Within G₀W₀@r2SCAN, before the exciton, GeIrSe (P2_1/c, no. 14) is found to have a computed fundamental gap from G0W0 without electron–hole interaction of 1.34 eV.
BaTiO3 (Amm2) was studied in G₀W₀@r2SCAN, before the exciton, where its computed fundamental gap from G0W0 without electron–hole interaction equals 4.02 eV.
Within G₀W₀@r2SCAN, before the exciton, Re2PdO8 (C2/c, no. 15) is found to have a computed fundamental gap from G0W0 without electron–hole interaction of 3.28 eV.
Within G₀W₀@r2SCAN, before the exciton, As10S12O12 (R-3m, no. 166) is found to have a computed fundamental gap from G0W0 without electron–hole interaction of 4.03 eV.
GeNbCl5F3 (P-1) was studied in G₀W₀@r2SCAN, before the exciton, where its computed fundamental gap from G0W0 without electron–hole interaction equals 4.37 eV.
Within G₀W₀@r2SCAN, before the exciton, Al3CoO6 (R3, no. 146) is found to have a computed fundamental gap from G0W0 without electron–hole interaction of 4.08 eV.
Within G₀W₀@r2SCAN, before the exciton, ZnIrSbS2 (Pca21) is found to have a computed fundamental gap from G0W0 without electron–hole interaction of 2.09 eV.
Within G₀W₀@r2SCAN, before the exciton, Au3Rb4Br (Cmcm, no. 63) is found to have a computed fundamental gap from G0W0 without electron–hole interaction of 1.33 eV.
Within G₀W₀@r2SCAN, before the exciton, C8H8BNF2 (P2_1, no. 4) is found to have a computed fundamental gap from G0W0 without electron–hole interaction of 3.48 eV.
Au2Rb3Br (I4/mmm, no. 139) was studied in G₀W₀@r2SCAN, before the exciton, where its computed fundamental gap from G0W0 without electron–hole interaction equals 4.86 eV.
α-Si3N4 (P31c, no. 159) was studied in G₀W₀@r2SCAN, before the exciton, where its computed fundamental gap from G0W0 without electron–hole interaction equals 7.01 eV.
Within G₀W₀@r2SCAN, before the exciton, Ti4Hg3SrO12 (P6_3/mcm, no. 193) is found to have a computed fundamental gap from G0W0 without electron–hole interaction of 3.05 eV.